According to r2SCAN meta-GGA, Pt at the Σ11 (113)[1-10] symmetric tilt grain boundary in fcc Rh (substituting on the most compressed Rh site, one solute atom per 0.84 nm²) (remark: this method missed its lab check) has a ΔE_seg (bulk Rh substitutional reference, negative = exothermic segregation) of 0.01 eV.
According to r2SCAN+rVV10, manganese at the coincidence interface joining Rh(111) to a graphene bilayer (one solute atom per 0.81 nm², matched at 13:16 surface cells, rotated by 13.9°, graphene strained by -1.6% and -1.6%) (remark: not checked against measurements; an idealized interface, with no sites tried inside the graphene) has an impurity segregation energy from substitutional solution in bulk rhodium, energetically most favourable site (negative if bound) of -0.27 eV.